Formula, Space group, System, Method, Remark, "H diffusion activation energy E_a (2% of H sites vacant, MD with a DFT-corrected MLIP) [eV]"
BaH₃Na, #167, "element: H, temperature: 600, vacancies: 2", "PET-MAD corrected by r2SCAN, by classical dynamics", the mean slope of a curved Arrhenius plot, 0.24